monoclinic SnSeO5 in C2/c, monoclinic, under 6 GPa pressure / HSE06 / photon energy at which the absorption coefficient reaches 10 μm⁻¹: 5.412 eV / R at 589 nm: 8.620 % / refractive index at a wavelength of 589 nm: 1.831 / extinction coefficient at 589 nm: 0.000 / refractive index at a wavelength of 193 nm: 2.012 / extinction coefficient at 193 nm: 0.416
orthorhombic B6NP5 in Pmm2, orthorhombic, (001) plane strained biaxially by +3%, remaining dimensions unchanged / HSE06 / photon energy at which the absorption coefficient reaches 10 μm⁻¹: 4.362 eV / R at 589 nm: 23.47 % / refractive index at a wavelength of 589 nm: 2.879 / extinction coefficient at 589 nm: 0.014 / refractive index at a wavelength of 193 nm: 4.250 / extinction coefficient at 193 nm: 1.644
tetragonal NaLiRaSnSe4 in I-4, tetragonal, (001) in-plane biaxial strain of -1.6% / PBEsol / photon energy at which the absorption coefficient reaches 10 μm⁻¹: 2.495 eV / R at 589 nm: 26.41 % / refractive index at a wavelength of 589 nm: 3.113 / extinction coefficient at 589 nm: 0.067 / refractive index at a wavelength of 193 nm: 1.734 / extinction coefficient at 193 nm: 2.074
monoclinic ordered Hf0.5Zr0.5Mo2O8 in C2, monoclinic, (001) in-plane biaxial strain of -0.5% / HSE06 / photon energy at which the absorption coefficient reaches 10 μm⁻¹: 4.715 eV / R at 589 nm: 14.74 % / refractive index at a wavelength of 589 nm: 2.247 / extinction coefficient at 589 nm: 0.000 / refractive index at a wavelength of 193 nm: 2.411 / extinction coefficient at 193 nm: 1.535
tetragonal Bi4Ge3O12 in I4/mmm, tetragonal, uniaxially strained by +3% along [110] / rev-vdW-DF2 / photon energy at which the absorption coefficient reaches 10 μm⁻¹: 3.535 eV / R at 589 nm: 22.48 % / refractive index at a wavelength of 589 nm: 2.802 / extinction coefficient at 589 nm: 0.051 / refractive index at a wavelength of 193 nm: 2.367 / extinction coefficient at 193 nm: 2.013 [lab value: unstrained Bi4Ge3O12 (phase not stated): refractive index = 2.15 (single crystal, scintillator)]
tetragonal O in P4_2/mnm, tetragonal / sX-LDA (remark: doubtful: the result may have an error that comes from the set-up or the analysis) / photon energy at which the absorption coefficient reaches 10 μm⁻¹: 10.35 eV / R at 589 nm: 1.837 % / refractive index at a wavelength of 589 nm: 1.314 / refractive index at a wavelength of 193 nm: 1.370 [lab value: O2 (solid): refractive index = 1.25 (4 K)]
rhombohedral ordered Al2Si1.5Ge0.5O7 in R-3m, rhombohedral, using the Sc4Si3GeO14 cell parameters / HSE06 / photon energy at which the absorption coefficient reaches 10 μm⁻¹: 5.841 eV / R at 589 nm: 8.617 % / refractive index at a wavelength of 589 nm: 1.831 / extinction coefficient at 589 nm: 0.000 / refractive index at a wavelength of 193 nm: 2.089 / extinction coefficient at 193 nm: 0.216
wurtz-stannite Cu2ZnSiS4 / PBEsol / photon energy at which the absorption coefficient reaches 10 μm⁻¹: 2.830 eV / R at 589 nm: 27.37 % / refractive index at a wavelength of 589 nm: 3.190 / extinction coefficient at 589 nm: 0.109 / refractive index at a wavelength of 193 nm: 2.467 / extinction coefficient at 193 nm: 1.853
trigonal SnPt2S4Se2 in P3m1, trigonal / HSE06 / photon energy at which the absorption coefficient reaches 10 μm⁻¹: 1.870 eV / R at 589 nm: 42.30 % / refractive index at a wavelength of 589 nm: 4.573 / extinction coefficient at 589 nm: 0.800 / refractive index at a wavelength of 193 nm: 2.340 / extinction coefficient at 193 nm: 1.590
monoclinic ordered Mg0.5Zn0.25Cd0.25O in C2/m, monoclinic / B1WC / photon energy at which the absorption coefficient reaches 10 μm⁻¹: 4.383 eV / R at 589 nm: 10.02 % / refractive index at a wavelength of 589 nm: 1.926 / extinction coefficient at 589 nm: 0.000 / refractive index at a wavelength of 193 nm: 2.116 / extinction coefficient at 193 nm: 0.491
monoclinic PbTiAs2O8 in C2/m, monoclinic / PBEsol / photon energy at which the absorption coefficient reaches 10 μm⁻¹: 2.921 eV / R at 589 nm: 16.64 % / refractive index at a wavelength of 589 nm: 2.378 / extinction coefficient at 589 nm: 0.000 / refractive index at a wavelength of 193 nm: 1.828 / extinction coefficient at 193 nm: 1.156
TlSe-type InTe / SCAN / photon energy at which the absorption coefficient reaches 10 μm⁻¹: 1.815 eV / R at 589 nm: 44.32 % / refractive index at a wavelength of 589 nm: 4.743 / extinction coefficient at 589 nm: 1.046 / refractive index at a wavelength of 193 nm: 1.014 / extinction coefficient at 193 nm: 2.199